First-principles data

| compound | space group | theory | remark | magnetization M [μB per atom] |
|---|---|---|---|---|
| AlIr₂Li | Fm-3m | PBE | - | 0.00 |
| As₂FeKV | I-4m2 | r2SCAN | the magnetic order is undecided | 0.40 |
| CaMn₄O₅ | I-4 | r2SCAN+U | - | 0.00 |
| Cr₄Na₃O₈ | R-3m | r2SCAN | the magnetic order is undecided | 0.33 |